First-principles data

At the PBEsol (partly with r2SCAN force constants) + T-matrix and Boltzmann transport level, an interstitial Zn atom (Zn_i) in wurtzite AlN (charge state +2, free-carrier scattering neglected, defect concentration 1 × 10²⁰ cm⁻³) (remark: the same calculation in r2SCAN missed its lab check on dopants that give free carriers; the defect's scattering is probably a little low) shows a mean phonon-defect scattering rate at 2 THz (force-constant perturbation only) of 0.47 ns⁻¹, a mean phonon-defect scattering rate at 3 THz (force-constant perturbation only) of 4.5 ns⁻¹, a mean phonon-defect scattering rate at 4 THz (force-constant perturbation only) of 44 ns⁻¹, a mean phonon-defect scattering rate at 6 THz (force-constant perturbation only) of 86 ns⁻¹, a mean phonon-defect scattering rate at 8 THz (force-constant perturbation only) of 150 ns⁻¹ and a mean phonon-defect scattering rate at 12 THz (force-constant perturbation only) of 190 ns⁻¹.

According to HSE06 (partly with r2SCAN force constants) + T-matrix and Boltzmann transport, C on O's site in MgO (Fm-3m) (charge +4, C relaxed off the site, like an interstitial beside a vacancy, no free-carrier scattering, 1e20 defects/cm³) (remark: the same calculation in r2SCAN missed its lab check on dopants that give free carriers; the defect's scattering is probably a little low) has a mean phonon-defect scattering rate at 2 THz (force-constant perturbation only) of 13 ns⁻¹, a mean phonon-defect scattering rate at 3 THz (force-constant perturbation only) of 58 ns⁻¹, a mean phonon-defect scattering rate at 4 THz (force-constant perturbation only) of 250 ns⁻¹, a mean phonon-defect scattering rate at 6 THz (force-constant perturbation only) of 250 ns⁻¹, a mean phonon-defect scattering rate at 8 THz (force-constant perturbation only) of 320 ns⁻¹ and a mean phonon-defect scattering rate at 12 THz (force-constant perturbation only) of 340 ns⁻¹.

According to r2SCAN + T-matrix and Boltzmann transport, Ge on Si's site in diamond cubic Si (Fd-3m) (neutral, 1e20 defects/cm³) (remark: this method missed its lab check) has a mean phonon-defect scattering rate at 1 THz (force-constant perturbation only) of 0.00020 ns⁻¹, a mean phonon-defect scattering rate at 1.5 THz (force-constant perturbation only) of 0.0012 ns⁻¹, a mean phonon-defect scattering rate at 2 THz (force-constant perturbation only) of 0.0051 ns⁻¹, a mean phonon-defect scattering rate at 3 THz (force-constant perturbation only) of 0.060 ns⁻¹, a mean phonon-defect scattering rate at 4 THz (force-constant perturbation only) of 0.86 ns⁻¹ and a mean phonon-defect scattering rate at 6 THz (force-constant perturbation only) of 1.4 ns⁻¹.

At the PBEsol (partly with r2SCAN force constants) + T-matrix and Boltzmann transport level, an interstitial Ta atom (Ta_i) in 3C-SiC (F-43m) (charge state +3, free-carrier scattering neglected, defect concentration 1 × 10²⁰ cm⁻³) (remark: the same calculation in r2SCAN missed its lab check on dopants that give free carriers; the defect's scattering is probably a little low; from a small supercell, whose images affect the defect strongly; rough, as a distortion around the defect is nearly unstable) shows a mean phonon-defect scattering rate at 2 THz (force-constant perturbation only) of 3.2 ns⁻¹, a mean phonon-defect scattering rate at 3 THz (force-constant perturbation only) of 160 ns⁻¹, a mean phonon-defect scattering rate at 4 THz (force-constant perturbation only) of 65 ns⁻¹, a mean phonon-defect scattering rate at 6 THz (force-constant perturbation only) of 67 ns⁻¹, a mean phonon-defect scattering rate at 8 THz (force-constant perturbation only) of 160 ns⁻¹ and a mean phonon-defect scattering rate at 12 THz (force-constant perturbation only) of 190 ns⁻¹.

At the HSE06 (partly with r2SCAN force constants) + T-matrix and Boltzmann transport level, B at the Hf position (B_Hf) in monoclinic HfO2 (P21/c) (charge state -1, off-site B (interstitial–vacancy-like), free-carrier scattering neglected, defect concentration 1×10²⁰ cm⁻³) (remark: the same calculation in r2SCAN missed its lab check on dopants that give free carriers; the defect's scattering is probably a little low; the host's anharmonic force constants fit less well than usual) shows a mean phonon-defect scattering rate at 1.5 THz (force-constant perturbation only) of 14 ns⁻¹, a mean phonon-defect scattering rate at 2 THz (force-constant perturbation only) of 59 ns⁻¹, a mean phonon-defect scattering rate at 3 THz (force-constant perturbation only) of 100 ns⁻¹, a mean phonon-defect scattering rate at 4 THz (force-constant perturbation only) of 94 ns⁻¹, a mean phonon-defect scattering rate at 6 THz (force-constant perturbation only) of 120 ns⁻¹ and a mean phonon-defect scattering rate at 8 THz (force-constant perturbation only) of 120 ns⁻¹.

According to PBEsol (partly with r2SCAN force constants) + T-matrix and Boltzmann transport, N at the O position (N_O) in α-Al2O3 (R-3c) (charge state q = 0, spin S = 1/2, defect density 1×10²⁰ cm⁻³) (remark: the same calculation in r2SCAN missed its lab check; leaves out scattering by the defect's spin or reorientation) has a mean phonon-defect scattering rate at 2 THz (force-constant perturbation only) of 0.053 ns⁻¹, a mean phonon-defect scattering rate at 3 THz (force-constant perturbation only) of 0.30 ns⁻¹, a mean phonon-defect scattering rate at 4 THz (force-constant perturbation only) of 1.1 ns⁻¹, a mean phonon-defect scattering rate at 6 THz (force-constant perturbation only) of 10 ns⁻¹, a mean phonon-defect scattering rate at 8 THz (force-constant perturbation only) of 30 ns⁻¹ and a mean phonon-defect scattering rate at 12 THz (force-constant perturbation only) of 51 ns⁻¹.

At the HSE06 (partly with r2SCAN force constants) + T-matrix and Boltzmann transport level, a substitutional Gd dopant (Gd_C) in C (Fd-3m) (charge state -1, free-carrier scattering neglected, defect concentration 1 × 10²⁰ cm⁻³) (remark: the same calculation in r2SCAN missed its lab check on dopants that give free carriers; from a small supercell, whose images affect the defect strongly) shows a mean phonon-defect scattering rate at 4 THz (force-constant perturbation only) of 5.0 ns⁻¹, a mean phonon-defect scattering rate at 6 THz (force-constant perturbation only) of 59 ns⁻¹, a mean phonon-defect scattering rate at 8 THz (force-constant perturbation only) of 810 ns⁻¹, a mean phonon-defect scattering rate at 12 THz (force-constant perturbation only) of 140 ns⁻¹, a mean phonon-defect scattering rate at 16 THz (force-constant perturbation only) of 170 ns⁻¹ and a mean phonon-defect scattering rate at 24 THz (force-constant perturbation only) of 140 ns⁻¹.

According to PBEsol (partly with r2SCAN force constants) + T-matrix and Boltzmann transport, As at the N position (As_N) in wurtzite GaN (P63mc) (charge state +1, 1 unpaired electron, free-carrier scattering neglected, defect concentration 1 × 10²⁰ cm⁻³) (remark: the same calculation in r2SCAN missed its lab check on dopants that give free carriers; the defect's scattering is probably a little low; leaves out scattering by the defect's spin or reorientation; rough, as its electronic state depends on the k-points; sensitive to a small gap between the defect's levels) has a mean phonon-defect scattering rate at 1 THz (force-constant perturbation only) of 0.25 ns⁻¹, a mean phonon-defect scattering rate at 1.5 THz (force-constant perturbation only) of 1.4 ns⁻¹, a mean phonon-defect scattering rate at 2 THz (force-constant perturbation only) of 5.0 ns⁻¹, a mean phonon-defect scattering rate at 3 THz (force-constant perturbation only) of 44 ns⁻¹, a mean phonon-defect scattering rate at 4 THz (force-constant perturbation only) of 120 ns⁻¹ and a mean phonon-defect scattering rate at 6 THz (force-constant perturbation only) of 69 ns⁻¹.

According to HSE06 (partly with r2SCAN force constants) + T-matrix and Boltzmann transport, Ge at the Al position (Ge_Al) in Al1 Sb1 (F-43m) (charge state +1, free-carrier scattering neglected, defect concentration 1 × 10²⁰ cm⁻³) (remark: the same calculation in r2SCAN missed its lab check on dopants that give free carriers; the defect's scattering is probably a little low) has a mean phonon-defect scattering rate at 0.5 THz (force-constant perturbation only) of 0.0031 ns⁻¹, a mean phonon-defect scattering rate at 1 THz (force-constant perturbation only) of 0.082 ns⁻¹, a mean phonon-defect scattering rate at 1.5 THz (force-constant perturbation only) of 1.2 ns⁻¹, a mean phonon-defect scattering rate at 2 THz (force-constant perturbation only) of 8.9 ns⁻¹ and a mean phonon-defect scattering rate at 3 THz (force-constant perturbation only) of 8.6 ns⁻¹.

According to r2SCAN + T-matrix and Boltzmann transport, Ti at the Zn position (Ti_Zn) in Ga1 In1 O4 Zn1 (R3m) (ordered cell, defect charge +2, defect density 1e20 cm⁻³, scattering by free carriers not included) (remark: this method missed its lab check on dopants that give free carriers; the defect's scattering is probably a little low; the real, disordered material conducts heat much less well) has a mean phonon-defect scattering rate at 0.5 THz (force-constant perturbation only) of 0.017 ns⁻¹, a mean phonon-defect scattering rate at 1 THz (force-constant perturbation only) of 0.28 ns⁻¹, a mean phonon-defect scattering rate at 1.5 THz (force-constant perturbation only) of 1.8 ns⁻¹, a mean phonon-defect scattering rate at 2 THz (force-constant perturbation only) of 14 ns⁻¹, a mean phonon-defect scattering rate at 3 THz (force-constant perturbation only) of 47 ns⁻¹ and a mean phonon-defect scattering rate at 4 THz (force-constant perturbation only) of 44 ns⁻¹.

According to PBEsol (partly with r2SCAN force constants) + T-matrix and Boltzmann transport, P at the B position (P_B) in cubic BN (charge state +2, free-carrier scattering neglected, defect concentration 1 × 10²⁰ cm⁻³) (remark: the same calculation in r2SCAN missed its lab check on dopants that give free carriers; the defect's scattering is probably a little low) has a mean phonon-defect scattering rate at 3 THz (force-constant perturbation only) of 0.012 ns⁻¹, a mean phonon-defect scattering rate at 4 THz (force-constant perturbation only) of 0.042 ns⁻¹, a mean phonon-defect scattering rate at 6 THz (force-constant perturbation only) of 0.25 ns⁻¹, a mean phonon-defect scattering rate at 8 THz (force-constant perturbation only) of 0.80 ns⁻¹, a mean phonon-defect scattering rate at 12 THz (force-constant perturbation only) of 3.6 ns⁻¹ and a mean phonon-defect scattering rate at 16 THz (force-constant perturbation only) of 16 ns⁻¹.

According to r2SCAN + T-matrix and Boltzmann transport, F at the P position (F_P) in zinc blende AlP (q = +2, F relaxed off-site, no electron–phonon scattering, defect density 1e20 cm⁻³) (remark: this method missed its lab check on dopants that give free carriers; the defect's scattering is probably a little low) has a mean phonon-defect scattering rate at 1 THz (force-constant perturbation only) of 0.41 ns⁻¹, a mean phonon-defect scattering rate at 1.5 THz (force-constant perturbation only) of 2.5 ns⁻¹, a mean phonon-defect scattering rate at 2 THz (force-constant perturbation only) of 11 ns⁻¹, a mean phonon-defect scattering rate at 3 THz (force-constant perturbation only) of 140 ns⁻¹, a mean phonon-defect scattering rate at 4 THz (force-constant perturbation only) of 140 ns⁻¹ and a mean phonon-defect scattering rate at 6 THz (force-constant perturbation only) of 120 ns⁻¹.

According to HSE06 (partly with r2SCAN force constants) + T-matrix and Boltzmann transport, Sr at the Ga position (Sr_Ga) in zinc blende GaAs (F-43m) (q = -1, Sr relaxed off-site, no electron–phonon scattering, defect density 1e20 cm⁻³) (remark: the same calculation in r2SCAN missed its lab check on dopants that give free carriers; the defect's scattering is probably a little low; from a small supercell, whose images affect the defect strongly) has a mean phonon-defect scattering rate at 0.5 THz (force-constant perturbation only) of 0.27 ns⁻¹, a mean phonon-defect scattering rate at 1 THz (force-constant perturbation only) of 30 ns⁻¹, a mean phonon-defect scattering rate at 1.5 THz (force-constant perturbation only) of 110 ns⁻¹, a mean phonon-defect scattering rate at 2 THz (force-constant perturbation only) of 94 ns⁻¹, a mean phonon-defect scattering rate at 3 THz (force-constant perturbation only) of 62 ns⁻¹ and a mean phonon-defect scattering rate at 4 THz (force-constant perturbation only) of 29 ns⁻¹.

According to HSE06 (partly with r2SCAN force constants) + T-matrix and Boltzmann transport, Ni at the Sn position (Ni_Sn) in cassiterite (SnO2) (N_defect = 1E+20 cm-3, zero defect charge) (remark: the same calculation in r2SCAN missed its lab check) has a mean phonon-defect scattering rate at 1.5 THz (force-constant perturbation only) of 0.32 ns⁻¹, a mean phonon-defect scattering rate at 2 THz (force-constant perturbation only) of 1.1 ns⁻¹, a mean phonon-defect scattering rate at 3 THz (force-constant perturbation only) of 14 ns⁻¹, a mean phonon-defect scattering rate at 4 THz (force-constant perturbation only) of 50 ns⁻¹, a mean phonon-defect scattering rate at 6 THz (force-constant perturbation only) of 57 ns⁻¹ and a mean phonon-defect scattering rate at 8 THz (force-constant perturbation only) of 80 ns⁻¹.

At the PBEsol (partly with r2SCAN force constants) + T-matrix and Boltzmann transport level, P at the O position (P_O) in bixbyite In2O3 (Ia-3) (q = +1, P relaxed off-site, no electron–phonon scattering, defect density 1e20 cm⁻³) (remark: the same calculation in r2SCAN missed its lab check on dopants that give free carriers; the defect's scattering is probably a little low) shows a mean phonon-defect scattering rate at 0.5 THz (force-constant perturbation only) of 0.18 ns⁻¹, a mean phonon-defect scattering rate at 1 THz (force-constant perturbation only) of 3.3 ns⁻¹, a mean phonon-defect scattering rate at 1.5 THz (force-constant perturbation only) of 24 ns⁻¹, a mean phonon-defect scattering rate at 2 THz (force-constant perturbation only) of 78 ns⁻¹, a mean phonon-defect scattering rate at 3 THz (force-constant perturbation only) of 100 ns⁻¹ and a mean phonon-defect scattering rate at 4 THz (force-constant perturbation only) of 90 ns⁻¹.

At the PBEsol (partly with r2SCAN force constants) + T-matrix and Boltzmann transport level, Mn at the Si position (Mn_Si) in beta-Si3N4 (P63/m) (q = -2, S = 5/2, without phonon–carrier scattering, n_def = 1×10²⁰ cm⁻³) (remark: the same calculation in r2SCAN missed its lab check on dopants that give free carriers; the defect's scattering is probably a little low; leaves out scattering by the defect's spin or reorientation; this method makes the pure crystal's conductivity far too high) shows a mean phonon-defect scattering rate at 2 THz (force-constant perturbation only) of 1.8 ns⁻¹, a mean phonon-defect scattering rate at 3 THz (force-constant perturbation only) of 19 ns⁻¹, a mean phonon-defect scattering rate at 4 THz (force-constant perturbation only) of 41 ns⁻¹, a mean phonon-defect scattering rate at 6 THz (force-constant perturbation only) of 240 ns⁻¹, a mean phonon-defect scattering rate at 8 THz (force-constant perturbation only) of 190 ns⁻¹ and a mean phonon-defect scattering rate at 12 THz (force-constant perturbation only) of 130 ns⁻¹.